DFT results

Crystal	Space group	System	Method	Remark	Result
Si-terminated bare CoSi2(111) surface (outermost trilayer Si-Co-Si)	-	Mo atom (bonded to 5 Cl, and to Si and Co of the surface) of intact adsorbed MoCl5, coverage 0.91 per nm²	PBEsol ΔSCF on r2SCAN+rVV10 geometries	its lab check passed, but had no case like this; its calibration, in a metal, may not carry over; at best metastable, as a reacted form is lower; about the mean of a spin-split line; less sure for a transition metal in a compound	binding energy of the Mo 3d5/2 photoemission line (zero at the Fermi level, calibrated using one measured line) 228.17 eV
amorphous Al3O3N	-	reaction Al-O + NH3 → Al-NH2 + H-O of one molecule with one Al-O bond, at one 1.78 Å bond picked for a low transition state and for a low product, with the attacked Al bonded to 4 O and 1 N, and the leaving O to 3 Al at angles of 131° and 134° to the bond	r2SCAN+rVV10	a learned potential made the glass; other bonds change too	zero-point vibrational energy correction for the pre-reactive complex with respect to the separated molecule and glass 0.17 eV
amorphous In-Ga-Zn oxide (In:Ga:Zn = 4:1:1)	-	O atom (bonded to 2 In and 1 Zn; 3.72 Å from the defect) at an O vacancy holding one H (charge +1; as H on metal; the missing O was bonded to 4 In; nearest metals In at 2.1 Å, In at 2.3 Å, In at 2.5 Å, In at 2.6 Å and Ga at 3.3 Å)	LAK on r2SCAN geometries	such values missed their lab check; a learned potential made the glass	nuclear quadrupole coupling constant C_Q of ¹⁷O 3.49 MHz
gas-phase dissociative ionization e⁻ + LaH(NEtMe)2 → LaH(NEtMe) + NEtMe⁺ (rearranged) + 2 e⁻	-	-	ωB97M-V//ωB97X-D3(BJ)	not checked against measurements	thermodynamic threshold (T = 0 K) 8.79 eV
complex formation equilibrium C3H4N2 + [Pt(C3H4N2)(H2O)3]²⁺ ⇌ [Pt(C3H4N2)2(H2O)2]²⁺ + H2O in aqueous medium	-	ligand, in any protonation state: pyrazole	LC-ωPBE-D3(BJ)/SMD//B3LYP-D4 with no outer waters	the same calculation in ωB97M-V/SMD missed its lab check; the method's mean absolute error on like measurements is 10.4 log units	log10 of the stability constant at 25 °C 14.2
hafnium zirconate	#7	substitutional Sr impurity at the Hf site neighboring a substitutional Sc impurity at the Hf site, polar orthorhombic phase, Hf and Zr in alternate (001) planes, charge 0, spin 1/2, about C1 symmetry, nucleus: Zr with 7 O at 2.01 to 2.29 Å, 4.04 Å from the atom with the most spin	DFT-HSE06	a lower, rearranged state exists	quadrupolar coupling constant of ⁹¹Zr 24.4 MHz; electric field gradient asymmetry parameter 0.39; spin density integrated over the atom's Voronoi cell 0.009 electrons; atomic s spin population ρs (PAW sphere) 0.003 electrons; integrated p spin density inside the atomic PAW sphere 0.003 electrons; integrated d spin density inside the atomic PAW sphere 0.003 electrons
clean m-HfO2(001)	-	O atom (bonded to C and Al, and to Hf of the surface) of intact adsorbed AlMe2(OiPr), coverage 0.95 per nm²	r2SCAN ΔSCF on r2SCAN+rVV10 geometries	its lab check passed, but had no case like this; the surface is metastable, as it has a lower form; at best metastable, as a reacted form is lower; a bond of the surface opens	O 1s core ionization energy (relative to the vacuum level of the surface with no adsorbate, calibrated using one experimental peak) 537.56 eV; oxygen 1s core-electron binding energy shift (ΔCEBE) from the same level in the substrate 1.51 eV; initial-state O 1s chemical shift referenced to the substrate signal 0.81 eV; final-state (screening) contribution to the O 1s binding energy shift from the substrate line 0.70 eV
[Zr(C2H3O2)(OH)2(H2O)5]⁺ cation in water	-	dodecahedral, singlet, ligand bound by 1 carboxyl O; ligand, in any protonation state: acetate	B3LYP-D4/C-PCM with no outer waters	-	highest vibrational wavenumber in the harmonic approximation 3830 cm^-1
4H-SiC	P63mc	Sc on Si's site next to interstitial O, 4H polytype, charge +1, spin 1, on the quasi-cubic site of Si, about C1 symmetry, nucleus: Sc with 1 O at 2.03 Å and 5 C at 2.08 to 2.63 Å, part of the defect, 2.48 Å from the atom with the most spin	PBEsol on HSE06 geometries	not checked against measurements; the ground state is unsure	nuclear quadrupole coupling constant of ⁴⁵Sc 29.9 MHz
amorphous In-Zn oxide (In:Zn = 5:1)	-	In atom (bonded to 5 O; 3.76 Å from the defect) at an O vacancy (charge 0; the missing O was bonded to 3 In; nearest metals In at 1.7 Å, In at 1.8 Å, In at 2.1 Å, In at 3.5 Å and In at 3.8 Å)	DFT-r2SCAN	such values missed their lab check, which had only other elements; a learned potential made the glass; it may ionize in a larger cell; the sign means little, as η is near 1	C_Q (e²qQ/h) of ¹¹⁵In -77 MHz; quadrupolar asymmetry parameter ηQ 0.95
Al8SbAs7	#216	C interstitial, an ordered alloy	r2SCAN with HSE06 band edges	a lower state may be missing	highest stable defect charge state 1 e
amorphous InGaZnO4 slab bearing 6.9 OH per square nanometer of surface	-	band of the antisymmetric Si-H stretch of SiH2 bonded to two O (one mode per cell) at the reacting site after the step O-SiH2(NEt2)* + H2O → O-SiH2(OH)* + HNEt2 (earlier: SiH2(NEt2)2 binds at O-H and loses NEt2 as HNEt2), 1.2 nm² cell	r2SCAN+rVV10	such values missed their lab check in r2SCAN+rVV10; one small patch, and a learned potential made the glass; the product may have lower forms	harmonic frequency 2117 cm^-1; anharmonic wavenumber estimated from a Morse potential 2039 cm^-1; harmonic frequency with H replaced by D 1525 cm^-1
gaseous Hf(NMe2)3(OAc)⁻	-	doublet, anion of: (acetato)tris(dimethylamido)hafnium	ωB97X-D3(BJ)	the ion is at best metastable	zero-point energy correction 7.979 eV
t-PbTiO3(001) (space group P4mm) between VN(001) electrodes in short circuit	-	16 cation planes thick, ending in TiO2 below and PbO above, rock-salt VN strained to fit the film, abrupt single-domain model, polarized toward the top interface, at the interface that the polarization points away from	r2SCAN+rVV10	not checked against measurements; the electrode is strained by up to 5.3%	areal density of Ti(film)–V(electrode) contacts 26.6 per nm²; length of the shortest contact between titanium in the film and vanadium in the electrode 3.02 Å; average contact length d_avg from titanium in the film to vanadium in the electrode 3.02 Å
zinc-blende ZnS	F-43m	B on Zn's site	DFT-HSE06	-	nearest-neighbour B–S distance, charge state +1 1.99 Å; B displacement from the ideal lattice site, charge state +1 0.01 Å; nearest-neighbour B–S distance, charge state 0 1.89 Å; B displacement from the ideal lattice site, charge state 0 0.74 Å; nearest-neighbour B–S distance, charge state -1 1.90 Å; B displacement from the ideal lattice site, charge state -1 1.14 Å
short-circuited Hf/wz-Zn0.67Mg0.33O/Hf heterostructure with all layers (0001)-oriented	-	8 cation planes thick, ordered alloy with zigzag chains of the rarer cation, hcp Hf strained to fit the film, single domain	RPBE on r2SCAN+rVV10 geometries	the same calculation in HSE06 missed its lab check; an interface reacted; a band edge is near the Fermi level in r2SCAN+rVV10, so carriers may spill into the film	conduction-band offset from the electrode Fermi level (P away from the interface) -0.51 eV; Schottky barrier for electrons ΦBn (P toward the contact) -0.36 eV; Φp (P pointing away from the interface) 2.34 eV; hole Schottky barrier height with polarization pointing toward the interface 2.18 eV
hexagonal gallium mononitride	-	substitutional Na impurity at the Ga site, charge -2, C3v symmetry	HSE06 at r2SCAN's lattice	-	mean Na–N distance (defect Na to 4 N neighbours) 2.200 Å
β-Si3N4(0001) with 6.0 Si-H and 6.0 NH per nm²	-	O atom (in OH; bonded to H, and to Si of the surface; donating an H bond to N) of reacted O3 (split into OH (with H from the slab, on Si), O (on Si) and O (on N)), coverage 0.67 per nm²	PBEsol ΔSCF on r2SCAN+rVV10 geometries	not checked against measurements; other products may be lower	O 1s core-level shift (CLS) from O bonded to O in the free O3 molecule -5.27 eV
initially bare Ru(10-10), after adsorbing 2.2 I per nm²	-	0.92 nm² cell	RPBE//r2SCAN+rVV10	r2SCAN+rVV10 missed its lab check on level shifts; r2SCAN+rVV10's magnetism here may be an artefact	E_vac − EF 4.55 eV; work function change relative to the unmodified surface -0.02 eV
Hf(NH2)Cp2Cl2 adsorbed on Hf/N-terminated HfN(100)	-	-	rev-vdW-DF2	an adsorbate's ring lies on the surface, and has nearly left its metal	net Bader charge of the adsorbate -2.00 e; adsorption-induced work function shift Δφ for a surface area of 1.54 nm² per adsorbate 0.07 eV; harmonic ν_max of the adsorbate 3371 cm^-1
amorphous multicomponent oxide with In, Ga and Zn cations in a mole ratio of 3:2:1	-	O atom (bonded to 4 In; 2.98 Å from the defect) at an O vacancy holding two H (charge +2; as one H on metal and a hydroxyl; the missing O was bonded to 3 In and 1 Ga; nearest metals In at 2.1 Å, In at 2.2 Å, Ga at 2.4 Å, In at 2.4 Å and Ga at 3.7 Å)	DFT-r2SCAN	such values missed their lab check; a learned potential made the glass	nuclear quadrupole coupling constant C_Q of ¹⁷O -1.70 MHz; quadrupolar asymmetry parameter ηQ 0.47
AlI adsorbed on the Al-terminated NiAl(100) surface	-	-	RPBE//rev-vdW-DF2	the same calculation in rev-vdW-DF2 missed its lab check on binding energies	ΔG of adsorption at 200 °C and a pressure of 10 Pa, harmonic adsorbate model -1.30 eV; ΔG of adsorption at 300 °C and a pressure of 10 Pa, harmonic adsorbate model -1.05 eV; ΔG of adsorption at 400 °C and a pressure of 10 Pa, harmonic adsorbate model -0.80 eV
clean m-ZrO2(-111)	-	C atom (in C4H12HfN2; bonded to 3 H and N; one of 4 alike) of the adsorbed product of the step Hf(NMe2)3* → Hf(NMe2)2* + NMe2* (earlier: Hf(NMe2)4 dissociates at its bond to NMe2), coverage 0.75 per nm²	r2SCAN+rVV10	the product may have lower forms	minimum bond distance r_min(C–H) 1.09 Å; longest C–H bond 1.10 Å; interatomic distance between bonded C and N atoms 1.47 Å; z coordinate relative to the highest non-hydrogen atom of the slab without adsorbate 2.0 Å
clean (10-10) facet of AlN	-	ordered monolayer of the phosphonic acid C6H6F9O3P (R-PO(OH)2 → RPO3H* + H*, R = 1H,1H,2H,2H-perfluorohexyl, H* on a surface anion)	rev-vdW-DF2	not checked against measurements; a small difference, which magnifies errors; at one density or more, protons moved, so the layer isn't quite the equation's product	reaction energy ΔEr per molecule inserted into the monolayer (from 2.16 to 2.59 molecules/nm², negative if downhill) -6.0 eV; reaction energy ΔEr per molecule inserted into the monolayer (from 2.59 to 3.24 molecules/nm², negative if downhill) -7.6 eV
initially bare Si(100), with buckled dimers (p(2×2)), after adding 10.2 Cl per nm²	-	one impact of a neutral 35 eV Ar atom, incident along the normal, on a line that passes 1.55 Å from Cl 0.7 Å below the top and 1.81 Å from Cl 1.9 Å below the top, slab at 0 K, depths below the host's highest atom, negative above it	r2SCAN molecular dynamics	one trajectory, not a mean	ΔE_pot at 690.3 fs 10.73 eV
amorphous multicomponent oxide with In, Ga and Zn cations in a mole ratio of 1:4:1	-	O atom (bonded to 1 In and 2 Ga at 1.85 to 2.14 Å), defect-free, quenched sample 6	DFT-r2SCAN	such values missed their lab check; a learned potential made the glass	nuclear quadrupole coupling constant C_Q of ¹⁷O 5.16 MHz; quadrupolar asymmetry parameter ηQ 0.31
amorphous GaZnO_x (Ga/Zn = 5/1)	-	O atom (bonded to 3 Ga and 1 Zn; 3.96 Å from the defect) at interstitial H (charge -1; as a hydroxyl; nearest metals Zn at 2.3 Å, Ga at 2.3 Å, Ga at 2.4 Å, Ga at 2.7 Å and Ga at 3.0 Å)	DFT-r2SCAN	not checked against measurements; a learned potential made the glass; metals trap two of the electrons; includes a lasting rearrangement of the glass; without the cell's charged background, about 0.2 eV higher per unit of positive charge; with the core hole its sign may differ	initial-state O 1s binding energy relative to the average for oxygen in the defect-free film 0.53 eV; initial-state O 1s core-level shift (CLS) from the same atom's binding energy in the pristine structure 0.69 eV
distorted cubic TaN(100) without adsorbates	-	surface Ta atom (bonded to 5 N, and to C of the adsorbate; 0.4 Å below the adsorbate-free surface's top heavy atom; one of 2 alike) beside reacted CF3 (split into CF2 (on Ta) and F (on Ta)), coverage 0.65 per nm²	r2SCAN on r2SCAN+rVV10 geometries	the thin slab distorts; the surface is metastable, as it has a lower form; other products may be lower	Bader atomic charge q(Ta) in the electronic ground state 1.82 e; QTAIM charge of Ta in the presence of the core hole, including the hole's charge 1.31 e
B diffusion toward the bulk at the Si-terminated NiSi2(111) surface	-	2.0 B atoms/nm², from its most stable site up to 2.58 Å deep to that 2.58 to 5.16 Å deep	rev-vdW-DF2 + harmonic transition-state theory	not checked against measurements; a host atom moved far off its site; metastable, as a structure with a displaced host atom lies lower; a lower minimum on the outer side makes the barrier from there higher; the saddle leads to a state with a displaced host atom	common logarithm of the first-order rate constant (s⁻¹) at 200 °C 3.6; common logarithm of the first-order rate constant (s⁻¹) at 300 °C 5.3; common logarithm of the first-order rate constant (s⁻¹) at 400 °C 6.4
tungsten mononitride	#221	He interstitial, under 1 bar of He, if no compound forms	DFT-r2SCAN	not checked against measurements	log10 of the helium solubility (atoms per host atom) at 100 °C -28.7; log10 of the helium solubility (atoms per host atom) at 400 °C -19.2; log10 of the helium solubility (atoms per host atom) at 800 °C -14.8
gas-phase CH3OH addition to W((CH3)3CN)2(N(CH3)2)2 forming W((CH3)3CNH)((CH3)3CN)(N(CH3)2)2(CH3O)	-	-	transition-state theory with Eckart tunneling on PBE0-D3(BJ)//ωB97X-D3(BJ)	not checked against measurements; may be far slower at low pressure	log₁₀[k∞(100 °C)/(cm³ molec⁻¹ s⁻¹)] -19.9; log₁₀[k∞(200 °C)/(cm³ molec⁻¹ s⁻¹)] -19.1; log₁₀[k∞(300 °C)/(cm³ molec⁻¹ s⁻¹)] -18.5; log₁₀[k∞(400 °C)/(cm³ molec⁻¹ s⁻¹)] -18.0
bare (111)-oriented aluminum surface	-	ordered monolayer of the alcohol C8H18O (R-OH → RO* + ½ H2, R = octyl), 4.84 molecules per nm², 1 per cell	rev-vdW-DF2	-	number of gauche defects in the tails 0 per cell; average number of bonds formed with the substrate 3 per molecule; mean bond length between adsorbate O and surface Al 2.06 Å